formula; space group; case; theory; result
scandium molybdenum arsenide Sc₆MoAs₂; #189; (101̄0) slab, 6.3 Å slab; r2SCAN+SOC; E_vac − E_F 2.95 eV
thallium palladium fluoride TlPdF₃; #221; neutral fluorine-site vacancy (V_F), 40-atom simulation cell; WC; mean density of states in a window of roughly ±0.4 eV centred on E_F 0.295 states/eV per atom